Computed values

Calculations on Li2ZnGeO4 (I-42m) with SevenNet-l3i5 (machine-learned potential) yield a shear modulus (Hill average) of 42.74 GPa, a Young's modulus (Hill average) of 110.7 GPa, an elastic constant C11 of 135.6 GPa, an elastic constant C12 of 91.99 GPa, an elastic constant C13 of 68.01 GPa and an elastic constant C33 of 104.1 GPa.